We ran DFT (LDA) on ordered Ba0.25Ca0.75Se in Imma (remark: doubtful: it includes the strain energy of another functional's geometry) and found that its energy difference ΔE with respect to the P4/mmm ordered configuration is -4.857 meV per atom.
When La2AsN in R-3m is calculated with DFT-PBEsol, the energy difference ΔE with respect to the P4/mmm ordered configuration is -237.1 meV per atom.
When Pb3CdS4 in P4/mmm (P4mm order) is calculated with MACE-MPA-0 (machine-learned potential), the energy difference ΔE with respect to the P4/mmm ordered configuration is 0.000 meV per atom.
When MgZrGa6 in Cm is calculated with r2SCAN+D3(BJ)-ATM (remark: doubtful: it includes the strain energy of another functional's geometry), the energy difference ΔE with respect to the P4/mmm ordered configuration is -2.202 meV per atom.
We ran hybrid DFT (HSE06) on Sc3HfAg4 in I4/mmm (I4/mmm atomic arrangement with 50% mixed pairs) (remark: doubtful: it includes the strain energy of another functional's geometry) and found that its energy difference ΔE with respect to the P4/mmm ordered configuration is 0.180 meV per atom.
When RuRh2In3 in I4/mmm (I4/mmm atomic arrangement with 67% mixed pairs) is calculated with DFT (LDA) (remark: doubtful: it includes the strain energy of another functional's geometry), the energy difference ΔE with respect to the P4/mmm ordered configuration is -7.466 meV per atom.
When InGaSe2 in Fd-3m is calculated with r2SCAN-L (remark: doubtful: it includes the strain energy of another functional's geometry), the energy difference ΔE with respect to the P4/mmm ordered configuration is -21.96 meV per atom.
When Cr2Pt9Cu in I4/mmm (I4/mmm atomic arrangement with 67% mixed pairs) is calculated with DFT (r2SCAN) (remark: doubtful: it includes the strain energy of another functional's geometry), the energy difference ΔE with respect to the P4/mmm ordered configuration is 3.320 meV per atom.
We ran PET-OMAD-S (machine-learned potential) on ordered Cd0.5Hg0.5Se in Imma and found that its energy difference ΔE with respect to the P4/mmm ordered configuration is 3.619 meV per atom.
When HfPt6Ag in Cmmm (ordered Cmmm structure) is calculated with mBEEF (remark: doubtful: it includes the strain energy of another functional's geometry), the energy difference ΔE with respect to the P4/mmm ordered configuration is 29.79 meV per atom.
When Mn2CoPd9 in I4/mmm (I4/mmm atomic arrangement with 56% mixed pairs) is calculated with SevenNet-0 (machine-learned potential), the energy difference ΔE with respect to the P4/mmm ordered configuration is -0.457 meV per atom.
We ran BEEF-vdW on HfPd6Ag in Amm2 (remark: doubtful: it includes the strain energy of another functional's geometry) and found that its energy difference ΔE with respect to the P4/mmm ordered configuration is 5.786 meV per atom.
When FrCsPtH2 in I4mm is calculated with LAK (remark: doubtful: it includes the strain energy of another functional's geometry), the energy difference ΔE with respect to the P4/mmm ordered configuration is -0.265 meV per atom.
We ran DFT (LDA) on Hf3Fe2Ni in I4/mmm (I4/mmm atomic arrangement with 56% mixed pairs) (remark: doubtful: it includes the strain energy of another functional's geometry) and found that its energy difference ΔE with respect to the P4/mmm ordered configuration is 0.388 meV per atom.
When Ni9ZnSb2 in I4/mmm (I4/mmm atomic arrangement with 56% mixed pairs) is calculated with PET-OMat-S (machine-learned potential), the energy difference ΔE with respect to the P4/mmm ordered configuration is -3.267 meV per atom.
When Co2NiIn3 in I4/mmm (I4/mmm atomic arrangement with 56% mixed pairs) is calculated with DFT (r2SCAN) (remark: doubtful: it includes the strain energy of another functional's geometry), the energy difference ΔE with respect to the P4/mmm ordered configuration is -8.405 meV per atom.